{"formula": "Ag5SbO4Se", "sg": "P4/nmm", "xc": "WC", "remark": "doubtful: it includes the strain energy of another functional's geometry", "energy of formation [eV per atom]": -0.35}
{"formula": "Mo3MnIr4", "sg": "Cmmm", "xc": "r2SCAN", "remark": "doubtful", "energy of formation [eV per atom]": -0.29}
{"formula": "Ca2HfSe4", "sg": "I4/mmm", "xc": "PBEsol", "energy of formation [eV per atom]": -1.45}
{"formula": "NaScTe2", "sg": "R-3m", "xc": "RPA@r2SCAN", "energy of formation [eV per atom]": -1.42}
{"formula": "PSi", "sg": "C2/m", "experiment": "PSi (Cmc21): formation enthalpy -62 kJ/mol (298 K, relative to white phosphorus)", "xc": "SevenNet-0 (machine-learned potential)", "remark": "doubtful: it includes the strain energy of another functional's geometry", "energy of formation [eV per atom]": -0.17}
{"formula": "ordered MgSe0.8Te0.2", "sg": "I4/m", "xc": "HSE06", "energy of formation [eV per atom]": -1.29}
{"formula": "Cr3MnPt12", "sg": "Im-3m", "xc": "optB88-vdW", "remark": "doubtful: it includes the strain energy of another functional's geometry", "energy of formation [eV per atom]": -0.25}
{"formula": "NbNi", "sg": "Pmma", "experiment": "NbNi (phase not stated): formation enthalpy -45.2 kJ/mol", "xc": "LDA", "remark": "doubtful: it includes the strain energy of another functional's geometry", "energy of formation [eV per atom]": -0.17}
{"formula": "ordered Sn0.4Ge0.6Se", "sg": "Immm", "xc": "r2SCAN", "energy of formation [eV per atom]": -0.23}
{"formula": "AuBrS2", "sg": "C222_1", "xc": "rev-vdW-DF2", "energy of formation [eV per atom]": -0.20}
{"formula": "Cu2SiTe4", "sg": "I-42m", "xc": "MACE-MPA-0 (machine-learned potential)", "energy of formation [eV per atom]": -0.07}
{"formula": "AcLaSeTe3Tl2", "sg": "Cm", "case": "Cm-ordered, unlike-pair fraction 50%", "xc": "PET-OMat-S (machine-learned potential)", "energy of formation [eV per atom]": -1.23}
{"formula": "Li2MgSnTe4", "sg": "I-4", "xc": "r2SCAN", "energy of formation [eV per atom]": -0.80}
{"formula": "Au4CaSn4Sr", "sg": "P4mm", "xc": "PET-OMat-S (machine-learned potential)", "energy of formation [eV per atom]": -0.53}
{"formula": "CuPt2Ta", "sg": "P4/mmm", "xc": "PET-OMat-S (machine-learned potential)", "energy of formation [eV per atom]": -0.47}
{"formula": "Fe4Pt4Ni", "sg": "I4/mmm", "xc": "SevenNet-0 (machine-learned potential)", "energy of formation [eV per atom]": -0.09}
{"formula": "BiGeSbSe4", "sg": "Pm", "case": "Pm-ordered, unlike-pair fraction 56%", "xc": "rev-vdW-DF2", "energy of formation [eV per atom]": -0.29}
{"formula": "SnSe2", "sg": "R-3m", "experiment": "SnSe2 (P-3m1): formation enthalpy -124.7 kJ/mol (298 K)", "xc": "r2SCAN+rVV10", "energy of formation [eV per atom]": -0.43}
{"formula": "Pd5V", "sg": "Cmmm", "xc": "LDA", "remark": "doubtful: it includes the strain energy of another functional's geometry", "energy of formation [eV per atom]": -0.19}
{"formula": "Ba5Ga5Sn", "sg": "P-6m2", "xc": "r2SCAN", "energy of formation [eV per atom]": -0.61}
{"formula": "KLiMnCl6", "sg": "P312", "xc": "r2SCAN", "energy of formation [eV per atom]": -1.61}
{"formula": "BiSe4Ta", "sg": "C2/m", "xc": "MACE-MPA-0 (machine-learned potential)", "remark": "doubtful: it includes the strain energy of another functional's geometry", "energy of formation [eV per atom]": -0.51}
{"formula": "GeIr2Si3Ti4", "sg": "Amm2", "xc": "HSE06", "energy of formation [eV per atom]": -0.97}
{"formula": "As2BrClSr4", "sg": "P-1", "xc": "HSE06", "energy of formation [eV per atom]": -1.76}